Simulation summary

* SiO2(101) (α-cristobalite) with 4.9 F nm⁻², ligand transfer F* + CH3COOH → CH3COO* + HF, which hands CH3COO to a top Si atom (originally bonded to 3 O and 1 F), in-plane supercell area: 1.63 nm2: rev-vdW-DF2//r2SCAN+rVV10 (remark: not checked against measurements) ΔE_ads before reaction (negative if bound) -0.42 eV, ΔE (separated reactants → separated products) 0.49 eV, reaction energy before product desorption, relative to the separated reactants 0.03 eV, reaction energy of the product desorption step 0.46 eV
* H-Si(111) surface with each top Si atom singly terminated, etch step (*Si)3Si(CH3) + H2O(g) → (*Si)2Si(CH3)(OH) + *SiH (H2O breaking the Si-Si back bond), lateral cell size: 1.15 nm²: rev-vdW-DF2//r2SCAN+rVV10 (remark: not checked against measurements) ΔE_ads prior to reaction (< 0 when bound) -0.13 eV, product energy relative to the separated reactants 0.30 eV
* bare Ge(111), with adatoms and rest atoms (2×2), etch step PF3(g) → F (on 1 Ge) + PF2 (on 1 Ge) (PF3 breaking its P-F bond), lateral cell size: 1.66 nm²: rev-vdW-DF2//r2SCAN+rVV10 (remark: not checked against measurements) ΔE_ads prior to reaction (< 0 when bound) -0.29 eV, product energy relative to the separated reactants 0.01 eV